DFT results

Compound	Symmetry	Functional	Valence-band spin splitting [meV]	Coefficient α of the SOC-induced valence-band spin splitting [eV Å]	Conduction-band spin splitting [meV]	Conduction band spin splitting parameter αc [eV Å]
NaGeAsO5	C2/c	r2SCAN+SOC	0.00	0.00	0.00	0.00
moschelite (HgI)	#139	r2SCAN+SOC	0.00	0.00	0.00	0.00
BaNbF7	P21/m	r2SCAN+SOC	0.00	0.00	0.00	0.00
AgPF6	#148	r2SCAN+SOC	0.00	0.00	0.00	0.00